Simulation summary

amorphous Si:H at 10 at.% H concentration (cell composition H12Si108), reaction Si-H + HF → Si-F + H2 of one molecule with one Si-H bond, at one 1.5 Å bond picked for a low product, with the attacked Si bonded to 1 H and 3 Si, and the leaving H to 1 Si by rev-vdW-DF2 on r2SCAN+rVV10 geometries (remark: barely checked against measurements; a learned potential made the glass; probably about 0.2 eV too low, to judge by coupled cluster on molecules) => activation barrier ΔE‡ referenced to the molecule's most stable precursor state at the bond 1.28 eV
alpha-alumina (No. 167), substitutional Sb impurity at the Al site, charge -3, spin 1/2, about C1 symmetry, nucleus: Al with 6 O at 1.82 to 1.99 Å, 4.65 Å from the atom with the most spin by r2SCAN on HSE06 geometries (remark: this charge is never the stable one; the isotropic part lacks core polarization) => isotropic component of the aluminum-27 hyperfine interaction 34.6 MHz, ²⁷Al dipolar hyperfine coupling b (A∥ = a_iso + 2b) 1.64 MHz
amorphous InGaZnO_x (In/Ga/Zn molar ratio 1/4/1), O vacancy (charge +1; the missing O was bonded to 1 In, 2 Ga and 1 Zn; nearest metals Ga at 1.7 Å, Zn at 2.0 Å, Ga at 2.3 Å, In at 2.4 Å and Ga at 3.5 Å) by HSE06 hybrid DFT (remark: not checked against measurements; a learned potential made the glass) => energy measured from the midpoint of the two neighbouring charge states' energies (never thermodynamically stable if positive) 0.62 eV
amorphous InGaZnO4, O atom (bonded to 1 In, 1 Ga and 1 Zn; 2.74 Å from the defect) at an O vacancy holding one H (charge +1; as H on metal; the missing O was bonded to 1 In, 1 Ga and 1 Zn; nearest metals Ga at 2.0 Å, Zn at 2.0 Å, In at 2.5 Å, Zn at 3.2 Å and In at 3.4 Å) by r2SCAN meta-GGA (remark: not checked against measurements; a learned potential made the glass; without the cell's charged background, about 0.2 eV higher per unit of positive charge; with the core hole its sign may differ) => O 1s BE shift (initial state only) vs. mean O BE of the defect-free film 0.08 eV, defect-induced initial-state shift in the O 1s binding energy of the same atom 0.20 eV
CH3C(CH2)N adsorbed on the NiSi (010) facet terminated by nickel and silicon (b axis shortest, c axis longest) by rev-vdW-DF2 => q_ads (Bader) -1.48 e, Δφ on adsorption at 1.16 nm² per adsorbate -0.72 eV, highest adsorbate normal-mode frequency (harmonic approximation) 3033 cm⁻¹
gas-phase DEA reaction GaHI + e⁻ → GaH⁻ + I by CCSD(T)//ωB97X-D3(BJ) (remark: not checked against measurements) => thermochemical threshold at 0 K 1.49 eV
Li interstitial inside the layer of free-standing monolayer 2H-MoTe2 by HSE06 hybrid DFT (remark: the same atoms are lower as another defect; may be a broken-symmetry spin state; such sites, shapes and spins missed their lab check) => N_↑ − N_↓ (q = -2) 1 Bohr magnetons
attack of HF2⁻, accompanied by NH4⁺, that cleaves the Si–O bond of Si(OSiH3)F2-OSiH3 (a molecular model of SiO2) in water, 3 further explicit waters, etchant at 1 mol/L, its parts already together, associative path by LC-ωPBE-D3(BJ)/SMD//B3LYP-D4 (remark: this method missed its lab check; the change with temperature is unreliable) => base-10 logarithm of the per-bond Eyring rate in s⁻¹ at 80 °C and a pre-associated etchant concentration of 1 mol L⁻¹ 5.6
α-cristobalite SiO2(101) terminated by 4.9 non-geminal single silanol groups per nm², reaction O-Sn(NMe2)3* + NH3 → O-Sn(NH2)(NMe2)2* + HNMe2 (co-reactant's ligand exchange; following O-H* + Sn(NMe2)4 → O-Sn(NMe2)3* + HNMe2; the grafted Sn is bonded to one O of the surface), 1.63 nm² cell by r2SCAN+rVV10 => d(Sn–N) at the TS (bond formed) 2.32 angstrom, d(H–O) at the TS (bond formed) 1.81 angstrom, d(H–N) at the TS (bond formed) 1.35 angstrom, TS bond length of the N–H bond that is cleaved 1.03 angstrom, TS bond length of the O–H bond that is cleaved 1.17 angstrom, TS bond length of the Sn–N bond that is cleaved 2.16 angstrom
Al(N(CH3)2)F2 adsorbed on Al-terminated RuAl(100) by rev-vdW-DF2 (remark: this method missed its lab check on binding energies) => adsorption free energy in the harmonic approximation at 200 °C and 10 Pa -1.50 eV, adsorption free energy in the harmonic approximation at 300 °C and 10 Pa -1.21 eV, adsorption free energy in the harmonic approximation at 400 °C and 10 Pa -0.92 eV
reaction Si2* → 2 Si* on Si-terminated tetragonal MoSi2(112) by harmonic transition-state theory on r2SCAN+rVV10//rev-vdW-DF2 (remark: the same calculation in rev-vdW-DF2 missed its lab check on barriers; the surface itself rearranges; the saddle has no imaginary mode on a rigid slab) => 200 °C forward rate constant, log10(k/s⁻¹) 9.6, 300 °C forward rate constant, log10(k/s⁻¹) 10.2, 400 °C forward rate constant, log10(k/s⁻¹) 10.6
wurtzite GaN with Sc on 50% of the cation sites, (0001) film at +2% biaxial strain, one quasi-random Ga24Sc24N48 cell by r2SCAN+rVV10 => mean Born effective charge of Ga, ⊥ c 2.79 e, mean BEC of Ga along c 2.92 e, mean Born effective charge of Sc, ⊥ c 3.07 e, mean BEC of Sc along c 3.46 e, mean Born effective charge of N, ⊥ c -2.93 e, mean BEC of N along c -3.19 e